First-principles data

At the MS-PBEl level, the (110) facet of BaSrCdAs2 (#36) (slab thickness = 8.7 Å) (remark: doubtful: it includes the strain energy of another functional's geometry) shows a γ_surf of 0.7 J/m2.
At the r2SCAN+rVV10 level, a neutral Mg vacancy in Mg3Y3Rh2Zn (P31m) (27-atom cell, from the pure elements) shows a formation energy of 0.6 eV.
According to BEEF-vdW, neutral Ta_{Cr} in Ta3CrAl2C2 (#156) (cell size N_atoms = 32) has a DOS near E_F (about ±0.4 eV) of 0.446 states/eV per atom.
At the DFT-PBEsol level, a neutral Au vacancy in Ba2AgAuAs2 (P-6m2) (24-atom cell, from the pure elements) shows a formation energy of 0.9 eV.
At the DFT-HSE06 level, the (001) facet of pyrite-type SnN2 (slab thickness = 10.2 Å) shows a γ_surf of 1.6 J/m2.
According to DFT-r2SCAN, a (110)-oriented slab of Tl5BiTe4 (film thickness ~9 Å, plane indexed on the ordered lattice) has a CBM depth below vacuum of 3.5 eV.
According to DFT-PBEsol, neutral Zn_{i} in CdZn7S6Te2 (#156) (cell size N_atoms = 48) has a calculated widest gap in the density of states around E_F of 0.299 eV and a calculated gap between the highest occupied and lowest unoccupied levels of 0.299 eV.
According to PET-MAD-S 1.6 (machine-learned potential), Ti6CuAl2 (#189) has a bulk elastic modulus of 113 GPa.
According to GFN1-xTB (tight binding), neutral V_{S} (site 6 of 6) in Mo3SnS6Se2 (#156) (cell size N_atoms = 36) has a DOS near E_F (about ±0.4 eV) of 0.137 states/eV per atom.
According to DFT-HSE06, neutral In_{i} in In2Ga2PAs3 (#42) (cell size N_atoms = 32) has a calculated gap between the highest occupied and lowest unoccupied levels of 0.000 eV.
At the DFT-PBEsol level, Cu4SnSiTe6 (#8) shows a V/N of 27 A^3/atom.
At the DFT-PBEsol level, a (100)-oriented slab of FeIr2Rh (approximately 8 Å in thickness, {110}-oriented in the parent tetragonal frame, chromium in place of the outermost iron) shows a workfunction of 5.2 eV.
At the DFT-HSE06 level, the (110) facet of Zr2FeIn (#123) (slab thickness = 4.4 Å) shows a calculated band gap E_g of 0.0 eV.
At the vdW-DF-cx level, the (010) facet of Ti2VSi2Ge (#65) (slab thickness = 10.7 Å) shows a workfunction of 4.0 eV.
According to DFT-r2SCAN, a neutral Ga vacancy (site 3 of 6) in Ga6N5Sb (Pm) (24-atom cell) has a mean outward NN displacement Δr around the defect of -0.007 Å and a largest host-atom relaxation distance of 1.820 Å.
According to SCAN+rVV10, TaSi2 (#139) has a DOS near E_F (about ±0.4 eV) of 0.267 states/eV per atom.
According to DFT-PBEsol, Zn_{Mg} (site 2 of 3) in Ba2Mg4InGa3 (#115) (substitution level 1/16) has a DOS near E_F (about ±0.4 eV) of 0.621 states/eV per atom.
According to optPBE-vdW, the (010) facet of SrAg2Te2 (#15) (slab thickness = 8.8 Å) has a CBM depth below vacuum of 3.0 eV.
According to r2SCAN+rVV10, neutral V_{Co} in Ta4IrCo (#124) (cell size N_atoms = 24) has a DOS near E_F (about ±0.4 eV) of 0.872 states/eV per atom.
At the DFT-r2SCAN level, CaPt4Ge2 (#136) shows a DOS near E_F (about ±0.4 eV) of 0.395 states/eV per atom.
At the DFT-r2SCAN level, Cd3HgS4 (Amm2) shows a Θ_D (elastic) of 198.4 K.
At the DFT (LDA) level, neutral Ga_{i} in Mg6InGa5 (#12) (relative to the pure elements, supercell of 24 atoms) (remark: doubtful: it includes the strain energy of another functional's geometry) shows a formation energy of 0.6 eV.
According to DFT-PBEsol, neutral V_{Ru} in ZrRu2Si2 (#139) (cell size N_atoms = 25) has a DOS near E_F (about ±0.4 eV) of 0.489 states/eV per atom.
At the DFT-PBEsol level, Pb_{Na} in CsRbNa2S2 (#99) (substitution level 1/8) (remark: doubtful: the moment doesn't fit the electron count, so bands are partly filled on this k-mesh) shows a net spin magnetisation per cell of 0.778 μB and a largest on-site spin moment of 0.170 μB.